DFT results

[r2SCAN] SrCa₃Al₄Si₄ in P6̄m2, no. 187: computed VBM–CBM gap = 0.0 eV
[r2SCAN] Zn₃Si₂O₇ in P2₁, no. 4: computed VBM–CBM gap = 3.6 eV
[HSEsol] GeSbTe in P3m1, no. 156 (remark: without spin-orbit coupling): computed VBM–CBM gap = 0.2 eV
[HSE06] GaAlTeO₆ in P4₂nm, no. 102: computed VBM–CBM gap = 3.7 eV
[HSE06] BaPbLa₂Ga₂O₈ in P2₁, no. 4: computed VBM–CBM gap = 5.0 eV
[r2SCAN] AlGe in Pbca, no. 61: computed VBM–CBM gap = 0.2 eV
[HSE06] anti-NiAs-type RhB: computed VBM–CBM gap = 0.0 eV
[DD-r²SCANH with spin-orbit coupling] Rb₃K₃BaHfNb₆O₂₁ in R3, no. 146: computed VBM–CBM gap = 4.4 eV
[HSE06] Mg3BeSe4 in I-42m: computed VBM–CBM gap = 3.8 eV
[HSE06] BeZnSn₂As₄ in I4̄, no. 82: computed VBM–CBM gap = 1.1 eV
[r2SCAN] Be₅Si₂N₆ in Pmm2, no. 25: computed VBM–CBM gap = 3.7 eV
[r2SCAN] Au₇InGa₃Rh₃O₁₄ in P3̄, no. 147: computed VBM–CBM gap = 1.0 eV
[HSEsol] GaVO₄ in P2/c, no. 13: computed VBM–CBM gap = 5.3 eV
[HSE06+D3] ZnGa2SiSb4 in P2221: computed VBM–CBM gap = 0.7 eV
[PBEsol] Tb₂MgGe₂H in P4/mbm, no. 127 (remark: 4f levels left out): computed VBM–CBM gap = 0.0 eV
[DD-RSH-CAM] wurtzite AlP in P6₃mc, no. 186: computed VBM–CBM gap = 2.9 eV [expt.: AlP (phase not stated): band gap = 2.5 eV (indirect, at low temperature)]